Calculated properties

Within r²SCAN, orthorhombic Ta10Ga5GeC2 (space group Pmma) is found to have a bulk modulus of 212 GPa. Within r2SCAN+rVV10, rhombohedral aluminum bismuth antimonide (Al2BiSb) (space group R3m) is found to have a bulk modulus of 52 GPa. triclinic ordered Hf0.75Zr0.25O2 (space group P1) was studied in r²SCAN, where its bulk modulus equals 201 GPa. CaHfN2 (space group R-3m) was studied in r2SCAN+rVV10, where its bulk modulus equals 185 GPa. rhombohedral Ca-Mg-Bi compound CaMg2Bi6 (space group R-3m) (no spin) was studied in r2SCAN+rVV10, where its bulk modulus equals 43 GPa. Within r²SCAN, rhombohedral Li4Al3Te6I (space group R3) is found to have a bulk modulus of 28 GPa. orthorhombic hafnium tantalum oxide (HfTa2O7) (space group Pnna) was studied in r²SCAN, where its bulk modulus equals 155 GPa. Within r2SCAN+rVV10, rhombohedral Ir4Bi3Sb2S3 (space group R3) is found to have a bulk modulus of 141 GPa. trigonal GeO2 (space group P-31m) was studied in r²SCAN, where its bulk modulus equals 256 GPa. In experiments on GeO2 (rutile, P42/mnm), the bulk modulus is 258 GPa (K' fixed at 7). monoclinic tin tantalum oxide (Sn2Ta2O9) (space group C2/c) was studied in r²SCAN, where its bulk modulus equals 156 GPa. Within r²SCAN, orthorhombic Pr-Zn compound PrZn2 (space group Imma) is found to have a bulk modulus of 56 GPa. Within r²SCAN, triclinic Sc-Ru-In-Ga compound Sc15Ru20In4Ga (space group P1) is found to have a bulk modulus of 158 GPa.